{"formula": "Ba4Hf3TiO12", "sg": "Amm2", "case": "at 600 K", "xc": "r²SCAN", "phonon frequency below which 50% of the heat is carried [cm-1]": 90, "phonon frequency below which 90% of the heat is carried [cm-1]": 321}
{"formula": "1T-zirconium ditelluride", "sg": "P-3m1, No. 164", "case": "temp. 600 K", "xc": "r2SCAN+rVV10", "phonon frequency below which 50% of the heat is carried [cm-1]": 44, "phonon frequency below which 90% of the heat is carried [cm-1]": 111}
{"formula": "TiW3", "sg": "Fm-3m", "case": "at 600 K", "xc": "r²SCAN", "phonon frequency below which 50% of the heat is carried [cm-1]": 83, "phonon frequency below which 90% of the heat is carried [cm-1]": 133}
{"formula": "MoPt2-type VPt2", "sg": "Immm", "case": "at 300 K", "xc": "r²SCAN", "phonon frequency below which 50% of the heat is carried [cm-1]": 78, "phonon frequency below which 90% of the heat is carried [cm-1]": 163}
{"formula": "Zr2Ru3Sb2", "sg": "R3m, No. 160", "case": "temp. 600 K", "xc": "r²SCAN", "phonon frequency below which 50% of the heat is carried [cm-1]": 89, "phonon frequency below which 90% of the heat is carried [cm-1]": 173}
{"formula": "Cu3ScS3", "sg": "R-3, No. 148", "case": "temp. 300 K", "xc": "r²SCAN", "phonon frequency below which 50% of the heat is carried [cm-1]": 46, "phonon frequency below which 90% of the heat is carried [cm-1]": 77}
{"formula": "Ga7AlAs8", "sg": "F-43m, No. 216", "case": "temp. 600 K", "xc": "r²SCAN", "phonon frequency below which 50% of the heat is carried [cm-1]": 52, "phonon frequency below which 90% of the heat is carried [cm-1]": 110}
{"formula": "W3MoTe6Se2", "sg": "P-6m2, No. 187", "case": "temp. 300 K", "xc": "r2SCAN+rVV10", "phonon frequency below which 50% of the heat is carried [cm-1]": 54, "phonon frequency below which 90% of the heat is carried [cm-1]": 93}
{"formula": "Ag2Cu2TiS4", "sg": "I-42m", "case": "at 300 K", "xc": "r²SCAN", "phonon frequency below which 50% of the heat is carried [cm-1]": 24, "phonon frequency below which 90% of the heat is carried [cm-1]": 83}
{"formula": "Ca2GeB2O7", "sg": "P-421m", "case": "at 600 K", "xc": "r²SCAN", "phonon frequency below which 50% of the heat is carried [cm-1]": 87, "phonon frequency below which 90% of the heat is carried [cm-1]": 216}
{"formula": "LaMnSbO6", "sg": "P312, No. 149", "case": "temp. 600 K", "xc": "r2SCAN+U", "phonon frequency below which 50% of the heat is carried [cm-1]": 72, "phonon frequency below which 90% of the heat is carried [cm-1]": 233}
{"formula": "Cu3Mo2O8(OH)2", "sg": "P-1, No. 2", "case": "temp. 300 K", "xc": "r²SCAN", "phonon frequency below which 50% of the heat is carried [cm-1]": 52, "phonon frequency below which 90% of the heat is carried [cm-1]": 192}